Computed values

Formula  Symmetry  System  Functional  Remark  Result
NiSi  Pnma, no. 62  structure type: MnP, cell edges: b < a < c, loading: [010] compression, stress state: uniaxial  DFT (r2SCAN)  -  lateral strain normal to both the load axis and [100] at 0.8% axial compression 0.4 %; lateral strain normal to both the load axis and [100] at 2% axial compression 0.9 %; lateral strain normal to both the load axis and [100] at 3% axial compression 1.4 %; lateral strain normal to both the load axis and [100] at 4% axial compression 1.8 %; lateral strain normal to both the load axis and [100] at 4.5% axial compression 2.0 %; lateral strain normal to both the load axis and [100] at 5% axial compression 2.2 %
TiN  Fm-3m, no. 225  stretched along [110], otherwise unconstrained  DFT (r2SCAN)  past the first instability in r2SCAN  ε_trans (⊥ load, ⊥ [001]) at ε_axial = +15% -3.2 %; ε_trans (⊥ load, ⊥ [001]) at ε_axial = +17.5% -3.5 %; ε_trans (⊥ load, ⊥ [001]) at ε_axial = +20% -3.8 %; ε_trans (⊥ load, ⊥ [001]) at ε_axial = +22.5% -4.2 %; ε_trans (⊥ load, ⊥ [001]) at ε_axial = +25% -4.5 %; ε_trans (⊥ load, ⊥ [001]) at ε_axial = +27.5% -4.6 %
Co  P63/mmc, no. 194  relaxed [2-1-10] tensile loading at a fixed hydrostatic pressure of −2 GPa, stress and strain measured from equilibrium at that pressure  DFT-PBEsol  -  ε_trans (⊥ load, ⊥ [0001]) at ε_axial = +10% -4.6 %
InP  F-43m, no. 216  compressed along the [100] axis, cell otherwise free to relax  DFT (r2SCAN)  -  lateral strain normal to both the load axis and [010] at 0.8% axial compression 0.3 %; lateral strain normal to both the load axis and [010] at 2% axial compression 0.7 %; lateral strain normal to both the load axis and [010] at 4% axial compression 1.5 %; lateral strain normal to both the load axis and [010] at 6% axial compression 2.2 %; lateral strain normal to both the load axis and [010] at 8% axial compression 3.1 %; lateral strain normal to both the load axis and [010] at 10% axial compression 3.9 %
NbN  Fm-3m, no. 225  stretched along [111], otherwise unconstrained  DFT (r2SCAN)  in r2SCAN the structure is unstable, or nearly so, even before it's strained  transverse strain along [1-10] at 1% tensile strain -0.4 %; transverse strain along [1-10] at 2.5% tensile strain -1.0 %; transverse strain along [1-10] at 5% tensile strain -1.9 %; transverse strain along [1-10] at 7.5% tensile strain -2.8 %; transverse strain along [1-10] at 10% tensile strain -3.7 %; transverse strain along [1-10] at 12.5% tensile strain -4.6 %
Cu  Fm-3m  in compression along [111], other stresses relaxed  DFT (r2SCAN)  -  lateral strain normal to both the load axis and [1-10] at 12% axial compression 5.5 %
TaN  P-6m2, no. 187  WC prototype, [2-1-10] tensile loading, all other stresses zero  DFT (r2SCAN)  -  transverse strain along [0001] at 15% tensile strain -1.5 %; transverse strain along [0001] at 17.5% tensile strain -1.7 %; transverse strain along [0001] at 20% tensile strain -1.9 %; transverse strain along [0001] at 22.5% tensile strain -2.1 %; transverse strain along [0001] at 25% tensile strain -2.3 %; transverse strain along [0001] at 27.5% tensile strain -2.5 %
TiSi2  Fddd, no. 70  structure type C54, axis convention c > a > b, tensile axis [110], other σij = 0  DFT (r2SCAN)  -  ε_trans (⊥ load, ⊥ [001]) at ε_axial = +14% -1.1 %; ε_trans (⊥ load, ⊥ [001]) at ε_axial = +14.6% -1.2 %; ε_trans (⊥ load, ⊥ [001]) at ε_axial = +15% -1.4 %; ε_trans (⊥ load, ⊥ [001]) at ε_axial = +15.3% -1.4 %; ε_trans (⊥ load, ⊥ [001]) at ε_axial = +15.6% -1.6 %; ε_trans (⊥ load, ⊥ [001]) at ε_axial = +16.2% -1.7 %